Simulation summary

compound & space group & case & functional & remark & magnetic moment per atom [Bohr magnetons per atom] \\
\hline
monoclinic F4 Ir1 O2 Rb2 & C2/m & (110)-oriented surface, slab thickness = 20.7 Å & r²SCAN & - & 0.11 \\
monoclinic Hf2 S2 Se4 V1 & Cm & - & r²SCAN+D3(BJ) & - & 0.13 \\
Ag2 Al1 Mn2 S6 & - & (010) film, about 10 Å thick, orientation given in the ordered crystal's axes, with oxygen in place of the outermost sulfur & HSE & - & 0.64 \\
monoclinic Ir6 Mn1 Ti5 & P2/m & (001)-oriented surface, slab thickness = 13.2 Å & HSE & not the ground state & 0.34 \\